[GGA-PBE] MnCd2S3 in I-4m2 (remark: doubtful: it includes the strain energy of another functional's geometry): ΔEf = -0.68 eV atom⁻¹
[GGA-PBE] matlockite-type BaFCl in P4/nmm: ΔEf = -3.30 eV atom⁻¹
[GGA-PBEsol] Au4BN2Cl in P4/mmm: ΔEf = 0.53 eV atom⁻¹
[DFT-LDA] Cs6OI4 in R-3c (remark: doubtful: it includes the strain energy of another functional's geometry): ΔEf = -1.89 eV atom⁻¹
[GGA-PBE] In3GaP4 in Cm: ΔEf = -0.26 eV atom⁻¹
[PET-OMat-S (machine-learned potential)] In2GaAs3 in P3m1, P3m1 order with 33% unlike pairs: ΔEf = -0.24 eV atom⁻¹
[LAK] IrPtCu6 in P-6m2 (remark: doubtful: it includes the strain energy of another functional's geometry): ΔEf = -0.02 eV atom⁻¹
[GGA-PBEsol] IrRh4Al5 in P4/m: ΔEf = -1.07 eV atom⁻¹
[MACE-MPA-0 (machine-learned potential)] yttrium orthoaluminate in Imma: ΔEf = -3.43 eV atom⁻¹ [observed: YAlO3 (perovskite, Pnma): formation enthalpy -1813.4 kJ/mol (298 K)]
[GGA-PBEsol] Ga5InP6 in P3m1: ΔEf = -0.35 eV atom⁻¹
[GGA-PBE] SrBaZr2O6 in P4/mmm: ΔEf = -3.28 eV atom⁻¹
[GGA-PBEsol] yttrium chloride, nanosheet: ΔEf = -2.34 eV atom⁻¹
[GGA-PBE] ordered Sn0.125Ge0.875 in P-43m: ΔEf = 0.03 eV atom⁻¹
[GGA-PBEsol] Li2PbSiO4 in P3121: ΔEf = -2.24 eV atom⁻¹
[GGA-PBE] ScGa3O6 in P-3m1: ΔEf = -2.22 eV atom⁻¹
[PET-MAD-S 1.6 (machine-learned potential)] InGaP2 in R-3m: ΔEf = -0.05 eV atom⁻¹
[r²SCAN] BaB2ZrO6 in R-3: ΔEf = -3.21 eV atom⁻¹
[r²SCAN] BaLaFe2O6 in Fm-3m (remark: doubtful): ΔEf = -2.47 eV atom⁻¹
[GGA-PBEsol] SrAl2HfO6 in R32 (remark: doubtful: it includes the strain energy of another functional's geometry): ΔEf = -3.11 eV atom⁻¹
[GGA-PBE] Zn3PbSSe2Te in Pm: ΔEf = -0.52 eV atom⁻¹
[MACE-MPA-0+D3(BJ) (machine-learned potential)] GaLuO3 in Imm2: ΔEf = -2.92 eV atom⁻¹
[GGA-PBEsol] Sr2SnTiO6 in P4/mmm, started as P4mm: ΔEf = -2.77 eV atom⁻¹
[PBE+U] EuNi2Bi2 in P4/nmm: ΔEf = -0.30 eV atom⁻¹
[GGA-PBEsol] ordered Mg0.5Zn0.5O in R3m: ΔEf = -2.05 eV atom⁻¹
[GGA-PBEsol] Ca2RuPbO6 in P4/mmm: ΔEf = -1.61 eV atom⁻¹
[SevenNet-0 (machine-learned potential)] NiAl4 in R-3m: ΔEf = -0.18 eV atom⁻¹
[PW91] WTi2VO8 in Pmmm: ΔEf = -2.64 eV atom⁻¹
[PET-OMat-S (machine-learned potential)] LaPd2Si3 in P6/mmm: ΔEf = -0.64 eV atom⁻¹
[SevenNet-0+D3(BJ) (machine-learned potential)] Sr2SnZrO6 in Fm-3m: ΔEf = -2.86 eV atom⁻¹
[GGA-PBE] KLiTaNbO6 in R3: ΔEf = -2.59 eV atom⁻¹
[PET-OMAD-S (machine-learned potential)] copper thiophosphate in P21: ΔEf = -0.22 eV atom⁻¹
[rev-vdW-DF2] PbSiO3 in Cmcm (remark: doubtful: it includes the strain energy of another functional's geometry): ΔEf = -2.02 eV atom⁻¹ [observed: PbSiO3 (alamosite, P2/c): formation enthalpy -273.83 kcal/mol]